DFT results

## α-quartz SiO2 in P3221, #154, Au_i center, charge 0, spin 1/2, about C1 symmetry, nucleus: O with 2 Si at 1.62 to 1.63 Å, 3.07 Å from the atom with the most spin
DD-PBE0 on HSE06 geometries results
remark: this charge is never the stable one
¹⁷O hyperfine coupling (A_xx + A_yy + A_zz)/3: -12.9 MHz
A_dip(¹⁷O) (A∥ = A_iso + 2A_dip): -1.25 MHz
C_Q(¹⁷O): -5.57 MHz
net spin within the atom's Voronoi cell: 0.015 electrons

## the gas-phase dissociative ionization e⁻ + MoCp2Me2 → MoCp2Me + CH3⁺ + 2 e⁻
PBE0-D3(BJ)//ωB97X-D3(BJ) results
remark: not checked against measurements
thermodynamic threshold energy at 0 K: 11.78 eV

## amorphous In-Ga-Zn oxide (In:Ga:Zn = 2:1:2), O atom (neighbours Ga at 1.87 Å (which has 3 O), Zn at 2.06 Å (4 O), In at 2.17 Å (5 O), Zn at 2.24 Å (4 O); 3.23 Å from the defect) at an O vacancy (charge +1; the missing O was bonded to 2 Ga and 1 Zn; nearest metals Ga at 1.6 Å, Zn at 2.2 Å, Ga at 2.7 Å, Zn at 2.9 Å and Ga at 3.4 Å)
HSE06 on r2SCAN geometries results
remark: not checked against measurements; a learned potential made the glass; this form is never the stable one in HSE06
isotropic hyperfine interaction constant of the ¹⁷O nucleus: -28.6 MHz
principal value of A(¹⁷O) with the smallest magnitude: -18.2 MHz
¹⁷O HFC tensor principal value of intermediate magnitude: -18.5 MHz
¹⁷O hyperfine coupling A_zz (largest-magnitude principal value): -48.9 MHz

## hydroxyl-terminated α-Al2O3(0001) at a bridging OH coverage of 15.3 nm⁻², surface O atom (bonded to 2 H and 2 Al; donating an H bond to Cl, donating an H bond to O; level with the adsorbate-free surface's top heavy atom) beside intact adsorbed Si2Cl6, coverage 0.73 per nm²
r2SCAN ΔSCF on r2SCAN+rVV10 geometries results
remark: its lab check passed, but had no case like this; partly dissociated, with a bond stretched by over 18%; a bond of the surface opens
O 1s XPS binding energy referred to the vacuum level of the surface before adsorption and calibrated to a single measured peak: 537.65 eV
ΔE_B(O 1s) relative to the substrate line: 3.41 eV
initial-state component of the O 1s binding energy shift with respect to the substrate line: 2.70 eV
O 1s core-level shift from the substrate line (final-state part only): 0.71 eV

## sublimation of 2 NbOCl3(s) to Nb2Cl6O2(g), chain structure, space group P-421m, 4 formula units per primitive cell
PBE0-D4//rev-vdW-DF2 results
remark: the same calculation in rev-vdW-DF2 missed its lab check on differences between like compounds
sublimation energy excluding zero-point and thermal contributions: 175.4 kJ/mol
ΔH_sub(298 K): 171.6 kJ/mol

## unsupported 8-cation-layer ZrO2 (-101) slab cleaved from the monoclinic P21/c phase, with 1 × (O replaced by 2 F) on each face per 35 Å² cell
LDA on r2SCAN+rVV10 geometries results
remark: not checked against measurements
γ_surf (mean of both faces, relative to the crystal and free HF and H2O at 0 K): 0.37 J/m²
total energy referenced to the monoclinic (P21/c) bulk crystal and isolated HF and H2O at T = 0 K: 101.5 meV per cation
oxygen-to-fluorine substitution energy of the bare film per O replaced by 2 F (reactant HF, byproduct H2O, negative if favorable): -2.538 eV
magnitude of the vacuum potential step across the slab: 0.00 eV

## Sr impurity replacing Hf at the 180° DW on (010) in the polar o-phase (Pca2_1) of Hf0.5Zr0.5O2, with the tetragonal pattern kept and the polar layers in register, cations ordered in planes that alternate along c, charge -2, defect at (0, 0, 0) of the non-polar parent's cell, one defect per 53 Å² of wall, wall moving with oxygen staying in its cation tetrahedron
HSE06 on r2SCAN+rVV10 geometries results
remark: not checked against measurements; the wall slides freely from some places; uncorrected for its images' field, which can attract the wall
overall barrier to wall passage through the defect, lower-barrier direction: 0.340 eV
E_a for domain-wall motion past the defect (overall, hard direction): 0.343 eV

## NiSi2 in Fm-3m, #225, random distribution of P on the Si sublattice, 12.1 per 100 lattice sites, or 18% of the Si sites
DFT-PBEsol results
theoretical density: 4.87 g/cm3
volume change relative to the perfect crystal with the same number of lattice sites (uncertainty at least 0.5 percentage points): 1.0 %

## amorphous In-Ga-Zn oxide (In:Ga:Zn = 3:1:2), O atom (bonded to 4 In; 3.37 Å from the defect) at an O vacancy holding one H (charge +1; as H on metal; the missing O was bonded to 3 In; nearest metals In at 2.0 Å, In at 2.0 Å, In at 2.2 Å, Ga at 3.5 Å and Zn at 3.7 Å)
LAK on r2SCAN geometries results
remark: such values missed their lab check; a learned potential made the glass
¹⁷O quadrupolar coupling constant C_Q: 3.33 MHz

## Ge(111):Cl, reaction H(g) + Cl* → HCl(g) (abstraction by a radical) at a surface Ge atom, 1.25 nm² cell
HSE06-D3(BJ)//r2SCAN+rVV10 results
remark: not checked against measurements
adsorption energy prior to reaction, negative for binding: -0.02 eV
ΔE_rxn from the separated reactants to the separated products: -0.87 eV
reaction energy from separated reactants to adsorbed products, before desorption: -1.05 eV
product desorption energy: 0.18 eV

## amorphous In-Ga oxide (In:Ga = 1:1), O atom (bonded to 1 In and 3 Ga; 3.61 Å from the defect) at interstitial H (charge -1; as a hydroxyl; nearest metals In at 2.4 Å, In at 2.5 Å, Ga at 2.8 Å, In at 2.9 Å and In at 3.0 Å)
DFT-r2SCAN results
remark: not checked against measurements; a learned potential made the glass; it may ionize in a larger cell; metals trap two of the electrons, and in HSE06 such forms are almost never as stable as charge +1; includes a lasting rearrangement of the glass; without the cell's charged background, about 0.2 eV higher per unit of positive charge; with the core hole its sign may differ
initial-state O 1s core-level shift (CLS) from the mean O binding energy in the defect-free film: 0.24 eV
O 1s binding energy shift without final-state effects, relative to the same atom in the absence of the defect: -0.34 eV

## adsorbate-free Au(111) surface, ordered monolayer of the phosphonic acid C8H19O3P (R-PO(OH)2 → RPO3H* + ½ H2, R = octyl), 4.58 molecules per nm², 1 per cell
optB88-vdW on rev-vdW-DF2 geometries results
remark: not checked against measurements; noisy by about 0.05 eV; without the herringbone reconstruction
surface work function prior to functionalisation: 5.46 eV

## stepped Cu(100) surface with a single Pt adatom at a close-packed step
transition-state theory on PBEsol with r2SCAN+rVV10's prefactor results
remark: the same calculation in r2SCAN+rVV10 missed its lab check on barriers
on-terrace surface-diffusion hopping rate per path at 25 °C: 1.2e-05 s⁻¹
on-terrace surface-diffusion hopping rate per path at 100 °C: 0.035 s⁻¹
on-terrace surface-diffusion hopping rate per path at 250 °C: 330 s⁻¹
on-terrace surface-diffusion hopping rate per path at 400 °C: 53000 s⁻¹

## breaking of the Si-N bond by F⁻(aq) in silicon nitride modeled as the cluster Si(NH2)F2-NHSiH3, 3 further explicit waters, etchant at 1 mol/L, associative path
LC-ωPBE-D3(BJ)/SMD//B3LYP-D4 results
remark: this method missed its lab check; ωB97M-V's Si-N barriers are far below those from measured etch rates
Gibbs free energy of activation ΔG‡ at 25 °C for the greatest climb from the reactants or any previously reached minimum (whether or not on the path): 62.6 kJ/mol
log10 of the per-bond transition state theory rate in s⁻¹ at 25 °C in 1 M etchant: 1.8

## transition state of the gas-phase oxidative addition Ir(C2H4)Cp + NH3 → IrH(C2H4)(NH2)Cp, singlet path
ωB97X-D3(BJ) results
absolute value of the imaginary frequency: 1223 cm^-1
q_Hirshfeld (first reactant fragment): 0.05 e

## HfN in Fm-3m, #225, F_i center, under 1 bar of F2, if no compound forms
DFT-r2SCAN results
remark: not checked against measurements
log₁₀ c_eq (dissolved F atoms per host atom, T = 100 °C): -6.1
log₁₀ c_eq (dissolved F atoms per host atom, T = 400 °C): -5.6
log₁₀ c_eq (dissolved F atoms per host atom, T = 800 °C): -5.3

## a-Ta2O5 with a surface OH coverage of 4.7 per nm², reaction O-H* + Ru(EtCp)2 → O-Ru(EtCp)* + EtCpH (Ru(EtCp)2 = bis(ethylcyclopentadienyl)ruthenium) at a full inhibitor layer of (dimethylamino)trimethylsilane (bound by SiMe3(NMe2) + H* → SiC3H9* + C2H7N; 3.9 per nm²), less one molecule per cell,, 1.27 nm² cell, gas at 10 Pa
transition-state theory on rev-vdW-DF2//r2SCAN+rVV10 results
remark: not checked against measurements; crowded by its periodic images; one patch of a glass that a learned potential made; the slab has a lower form; with estimated vibrations
Arrhenius activation energy at 250 °C, relative to the adsorbed state: 2.61 eV
base-10 logarithm of the unimolecular rate constant from the adsorbed state in s⁻¹ at 250 °C: -13.1

## gaseous ZnCl(dmae), name: chloro(2-dimethylaminoethoxo)zinc
PBE0-D3(BJ)//ωB97X-D3(BJ) results
remark: not checked against measurements
vertical IE: 8.95 eV
adiabatic ionisation energy to the rearranged cation: 8.04 eV
adiabatic electron affinity (AEA): 0.22 eV
E(neutral) − E(anion) at the anion's equilibrium geometry: 1.50 eV

## amorphous In-Ga-Zn oxide (In:Ga:Zn = 1:3:2), O atom (bonded to 3 Ga at 1.85 to 1.92 Å), defect-free, quenched sample 1
HSE06 on r2SCAN geometries results
remark: such values missed their lab check; a learned potential made the glass
¹⁷O quadrupolar coupling constant C_Q: 5.64 MHz

## non-crystalline In-Ga oxide of metal composition In:Ga = 2:1, In atom (neighbours O at 2.14, 2.14, 2.18, 2.23, 2.30 and 2.55 Å; nearest metal Ga at 3.12 Å), defect-free, quenched sample 1
HSE06 ΔSCF on r2SCAN geometries results
remark: not checked against measurements; a learned potential made the glass
In 3d core-level binding energy shift relative to the In average in the defect-free film: -0.09 eV

## Sb-doped monoclinic Hf0.5Zr0.5O2 (P21/c) with Sb on 12.5% of cation sites and charge-compensating vacancies on 3.12% of O sites, stress-free, one quasi-random Hf14Zr14Sb4O62 cell
r2SCAN+rVV10 results
average clamped static dielectric constant: 21.3
smallest principal static relative permittivity, strain-clamped: 17.5
intermediate principal value of the clamped static dielectric tensor: 21.7
maximum principal static dielectric constant, strain-clamped: 24.7

## gas-phase reaction AlMe2Cl + HF → AlMe2F + HCl
ωB97M(2)//PBE0-D3(BJ) results
heat of reaction at 298 K (ΔH, negative if exothermic): -22.8 kJ/mol

## dangling bond on a Ga atom back-bonded to two As and one O, near the interface between Al2O3 and In0.5Ga0.5As(001) terminated by cations, 0.5 Å into the In0.5Ga0.5As from interface 2, the lower cation-terminated (001) face of In0.5Ga0.5As against Al2O3, total charge 0, reaction: Ga• + H2 → Ga-H + H
RPBE results
remark: one path at one site in one model; the released atom ends up bonded, not free; the end is hardly a minimum; no saddle lies above both ends; not checked against measurements
E_TS − E_FS: 0.00 eV

## gaseous Zn(iPr)2, name: diisopropylzinc
CCSD(T)//ωB97X-D3(BJ) results
remark: not checked against measurements; the ion is at best metastable
adiabatic electron affinity (AEA): -0.36 eV
E(neutral) − E(anion) at the anion's equilibrium geometry: 0.32 eV